DFT results

Q: What does transition-state theory on optB88-vdW//r²SCAN+rVV10 give for the reaction RuO4 → RuO4* (in which the surface's Si-N bond parts) at a full inhibitor layer of methanesulfonic acid (bound by MeSO3H + NH2* → CH3SO3* + NH3; 3.4 per nm²), less one molecule per cell, on amorphous Si3N4 film surface with NH2 and NH site densities of 4.3 and 4.3 nm⁻², respectively (cell footprint 1.16 nm², gas pressure set to 10 Pa) (remark: not checked against measurements; a structure isn't fully relaxed; from a constrained structure, not a true saddle; its edge-sharing tetrahedra may be unusually reactive; one patch of a glass that a learned potential made; the slab has a lower form; with estimated vibrations)?
A: The base-10 logarithm of the unimolecular rate constant from the adsorbed state in s⁻¹ at 250 °C is -22.9.

Q: What does HSE06 on r²SCAN geometries give for an In atom (bonded to 4 O at 2.03 to 2.09 Å) in amorphous InGaZnO4 (a-InGaZnO4) (pristine structure from quench run 5) (remark: such values missed their lab check, which had only other elements; a learned potential made the glass)?
A: The ¹¹⁵In C_Q is 236 MHz.

Task: estimate the r²SCAN+rVV10 result for the reaction AsH3(g) + H* → AsH2* + H2(g) (exchange with a surface group; the two bonds swap partners) at a surface Si atom on H-covered Si(110) (surface cell area 1.25 nm²) (remark: not checked against measurements).
Answer: activation barrier from the adsorbed state 2.07 eV, energy of the transition state above the separated reactants 1.92 eV, reverse activation energy from the adsorbed products 2.31 eV and maximum uphill energy along the full pathway through desorption, from any state to any later one 2.07 eV

Q: What does optB88-vdW//r²SCAN+rVV10 give for the reaction HfCl4 → HfCl3* + Cl* at a full inhibitor layer of 3-hexyne (bound by hexyne → C6H9* + ½ H2; 3.4 per nm²), less one molecule per cell, on pristine Co(0001) (1.47 nm² surface unit cell) (remark: not checked against measurements; the top may be a constrained point on the way into the layer)?
A: The saddle-point energy relative to the isolated reactants is -0.59 eV and the change in transition-state energy due to the inhibitor (inhibited − uninhibited, most favorable site on each) is 1.16 eV.